Computed values

Sr2OBr2 (Cmmm) | LAK (remark: doubtful: it includes the strain energy of another functional's geometry) | enthalpy of formation: -2.6 eV/atom
TaSi2CGe2 (Cm, monoclinic) | PET-OMAD-S (machine-learned potential) | enthalpy of formation: 0.3 eV/atom
Pd3Ni3GeSi2 (P-6, hexagonal) | WC (remark: doubtful: it includes the strain energy of another functional's geometry) | enthalpy of formation: -0.6 eV/atom
Mg5Zn3S4Se4 (Cm) | DFT-LDA (remark: doubtful: it includes the strain energy of another functional's geometry) | enthalpy of formation: -1.1 eV/atom
Be3MgO4 (Pm, monoclinic) | DFT (PBE) (remark: doubtful: it includes the strain energy of another functional's geometry) | enthalpy of formation: -2.6 eV/atom
SrCaZr2O6 (P4/mmm, tetragonal) | DFT-LDA | enthalpy of formation: -3.6 eV/atom
CoIr3Si4 (Pm, monoclinic) | DFT (PBE) (remark: doubtful: it includes the strain energy of another functional's geometry) | enthalpy of formation: -0.6 eV/atom
Pb4PtO6 (R-3c, rhombohedral) | DFT (PBEsol) | enthalpy of formation: -0.9 eV/atom
InScNAs (P3m1, trigonal) | DFT (PBEsol) (remark: doubtful: it includes the strain energy of another functional's geometry) | enthalpy of formation: -0.6 eV/atom
SnHfO4 (P21/c) | DFT-LDA (remark: doubtful: it includes the strain energy of another functional's geometry) | enthalpy of formation: -2.9 eV/atom
MgCu6O7 (C2/m, monoclinic) | MACE-MPA-0 (machine-learned potential) | enthalpy of formation: -0.9 eV/atom
ScBN2 (Pmmn, orthorhombic) | DFT-LDA (remark: doubtful: it includes the strain energy of another functional's geometry) | enthalpy of formation: -1.2 eV/atom
Tb10CoCd3 (P63/mmc) | DFT (PBE) | enthalpy of formation: -0.2 eV/atom
In3GaP4 (R3m) | DFT (PBEsol) (remark: doubtful: it includes the strain energy of another functional's geometry) | enthalpy of formation: -0.2 eV/atom
PtFe3 (P2/m, monoclinic) | optB88-vdW (remark: doubtful: it includes the strain energy of another functional's geometry) | enthalpy of formation: -0.1 eV/atom
Pb3ZrSn2O9 (P-3m1, trigonal) | DFT (PBE) | enthalpy of formation: -1.7 eV/atom